DFT results

Within RPBE//r²SCAN+rVV10, the etch step HBr(g) → Br (on 1 Zr) + H (on 1 O), with the surface's Zr-F and Zr-F formed, and O-Zr and Zr-F parted (HBr splitting its H-Br bond, starting over Zr and O) on fluorinated monoclinic ZrO2(-111), with 18.0 F per nm² (1.33 nm² cell) (remark: not checked against measurements; a higher saddle may lie on the way; a lower path may exist; the saddle covers only a later part of the step; the saddle covers only part of the step; the surface is metastable, as it has a lower form) is found to have a reverse barrier of -0.07 eV.